Simulation summary

RPBE//rev-vdW-DF2 run on decomposition AlH2Br* → AlHBr* + H* over Al-terminated γ-TiAl(110) (remark: a bond is so stretched that an adsorbate may be little more than its pieces) finished: forward activation barrier from the adsorbed reactant = 0.14 eV
RPBE//rev-vdW-DF2 run on loss of one H atom from adsorbed CH3CH(CH3)OH to the Co(0001) surface, leaving CH3CH(CH2)OH* and H* finished: forward activation barrier from the adsorbed reactant = 1.17 eV, apparent activation energy relative to the gas-phase reactant = 1.25 eV
optB88-vdW//rev-vdW-DF2 run on BHOH* dissociation into BH* and OH* on Ru(0001) (remark: the same calculation in rev-vdW-DF2 missed its lab check; a bond is so stretched that an adsorbate may be little more than its pieces) finished: forward activation barrier from the adsorbed reactant = 1.69 eV
RPBE//rev-vdW-DF2 run on SiHBr2* decomposition to SiBr2* + H* on the Si termination of C49-TiSi2(021) in the a < c < b cell setting finished: forward activation barrier from the adsorbed reactant = 0.47 eV
rev-vdW-DF2 run on the reaction AlHCl2* → AlHCl* + Cl* on Al/Sc-terminated Al3Sc(111) (remark: this method missed its lab check) finished: forward activation barrier from the adsorbed reactant = 0.05 eV, apparent activation energy relative to the gas-phase reactant = -1.65 eV
r2SCAN+rVV10//rev-vdW-DF2 run on the reaction MoO(acac)* → Mo(acac)* + O* on Mo(321), acac: acetylacetonate (remark: the same calculation in rev-vdW-DF2 missed its lab check; the barrier may be far too high, as the path may not begin at the reactant's lowest pose) finished: forward activation barrier from the adsorbed reactant = 1.24 eV
r2SCAN+rVV10//rev-vdW-DF2 run on ring-opening reaction of cyclo[C(CH2CH3)(O)CHCHCHCH]* to adsorbed CH3CH2C(O)CHCHCHCH over Ir(111) (remark: the same calculation in rev-vdW-DF2 missed its lab check) finished: forward activation barrier from the adsorbed reactant = 0.74 eV
r2SCAN+rVV10//rev-vdW-DF2 run on the reaction cyclo[CH2CH2CH2CH2CH2CH]* → cyclo[CH2CH2CH2CH2CHCH]* + H* on Rh(111) (remark: the same calculation in rev-vdW-DF2 missed its lab check; the slab's lower magnetic state isn't used) finished: forward activation barrier from the adsorbed reactant = 0.50 eV
rev-vdW-DF2 run on elementary step SiFI3* + * → SiFI2* + I* on TaSi2(10-12) with Si termination (remark: this method missed its lab check) finished: forward activation barrier from the adsorbed reactant = 0.13 eV, apparent activation energy relative to the gas-phase reactant = -0.53 eV
r2SCAN+rVV10//rev-vdW-DF2 run on the reaction CH2CHCHC* → CHCHCHC* + H* on Ru/Si-terminated CsCl-type RuSi(110) (remark: the same calculation in rev-vdW-DF2 missed its lab check) finished: forward activation barrier from the adsorbed reactant = 0.88 eV
RPBE//rev-vdW-DF2 run on loss of one H atom from adsorbed CH3C(CH2)N to the Ni(111) surface, leaving CH3C(CH)N* and H* finished: forward activation barrier from the adsorbed reactant = 0.66 eV
optB88-vdW//rev-vdW-DF2 run on elementary step SiH2I* + * → SiHI* + H* on Mo3Si(110) with Si termination (remark: the same calculation in rev-vdW-DF2 missed its lab check) finished: forward activation barrier from the adsorbed reactant = 0.36 eV
rev-vdW-DF2 run on reaction AlH2(EtCp)* → AlH(EtCp)* + H* on Al/Co-terminated CoAl(110) (remark: this method missed its lab check) finished: forward activation barrier from the adsorbed reactant = 0.05 eV, apparent activation energy relative to the gas-phase reactant = -3.90 eV
r2SCAN+rVV10//rev-vdW-DF2 run on Ta(HCl)(NH2)* → Ta(NH2)* + HCl* on the N-terminated ε-TaN(10-11) surface (remark: the same calculation in rev-vdW-DF2 missed its lab check; freeing the products takes more than this barrier; the barrier may be far too high, as the path may not begin at the reactant's lowest pose; a reactant or product has no intact minimum; further bonds break past the saddle) finished: forward activation barrier from the adsorbed reactant = 0.45 eV
rev-vdW-DF2 run on the reaction HfHN* → HfH* + N* on Hf/N-terminated HfN(100) (remark: this method missed its lab check; the program warned about an electronic state; the saddle has no imaginary mode on a rigid slab; the top lies below the separated reactants or products) finished: forward activation barrier from the adsorbed reactant = 2.80 eV
rev-vdW-DF2 run on the reaction CH3NH* → CH3N* + H* on N/Ti-terminated TiN(100) (remark: this method missed its lab check) finished: forward activation barrier from the adsorbed reactant = 1.47 eV
rev-vdW-DF2 run on the reaction CH3C(CH)NC(CH3)(O)O* → CH3C(CH)N* + CH3C(O)O* on Cu(111) (remark: this method missed its lab check) finished: forward activation barrier from the adsorbed reactant = 0.34 eV
r2SCAN+rVV10//rev-vdW-DF2 run on surface reaction SiN(CH3)2* → N(CH3)2* + Si* on the Si-terminated Mo5Si3(110) surface (remark: the same calculation in rev-vdW-DF2 missed its lab check) finished: forward activation barrier from the adsorbed reactant = 1.19 eV
r2SCAN+rVV10//rev-vdW-DF2 run on the reaction Mo((CH3)3CN)* → Mo* + (CH3)3CN* on Si-terminated tetragonal MoSi2(112) (remark: the same calculation in rev-vdW-DF2 missed its lab check; a much lower path may exist) finished: forward activation barrier from the adsorbed reactant = 1.81 eV
rev-vdW-DF2 run on reaction Mo(N(CH3)2)4(NH2)* → Mo(N(CH3)2)4(NH)* + H* on Mo/N-terminated β-Mo2N(001) (remark: this method missed its lab check) finished: forward activation barrier from the adsorbed reactant = 1.12 eV
optB88-vdW//rev-vdW-DF2 run on the reaction Al(CH3)3* → Al(CH3)2* + CH3* on Al/Ni-terminated NiAl(110) precovered with 3.7 (Cp) per nm², 1.64 nm² cell (remark: the same calculation in rev-vdW-DF2 missed its lab check on clean surfaces' barriers; it may split as it lands; the barrier may be too high, as the path starts above the reactants' lowest state; the saddle has no imaginary mode on a rigid slab; the saddle is mainly another motion than the bond's breaking) finished: forward activation barrier from the adsorbed reactant = 1.20 eV
optB88-vdW//rev-vdW-DF2 run on surface reaction Ni(CH2CHCH2)(CH2CHCH)_ads → Ni(CH2CHCH2)_ads + CH2CHCH_ads at the Ni/Si-terminated (111) surface of NiSi (remark: the same calculation in rev-vdW-DF2 missed its lab check) finished: forward activation barrier from the adsorbed reactant = 0.05 eV
rev-vdW-DF2 run on elementary step CH3C(CH)O* → CH3C(C)O* + H* on the Si-terminated (011) surface of MnP-type RhSi (axes b < a < c) (remark: this method missed its lab check) finished: forward activation barrier from the adsorbed reactant = 1.40 eV
RPBE//rev-vdW-DF2 run on HF* dissociation to F* and H* on the Al-terminated θ-CuAl2(001) surface (remark: the saddle is mainly another motion than the bond's breaking) finished: forward activation barrier from the adsorbed reactant = 0.01 eV, apparent activation energy relative to the gas-phase reactant = 0.01 eV
rev-vdW-DF2 run on elementary step HCN* + * → CH* + N* on CoSi2(111) with Si termination (remark: this method missed its lab check) finished: forward activation barrier from the adsorbed reactant = 2.03 eV, apparent activation energy relative to the gas-phase reactant = 0.67 eV